First-principles data

WTe2 in #31 | rev-vdW-DF2 | density of states within about 0.4 eV of the Fermi energy 0.270 states/eV per atom
InGa3Se4 in #8, two-dimensional crystal, 2 layers thick | HSE06+D3 | theoretical band gap Eg 2.2 eV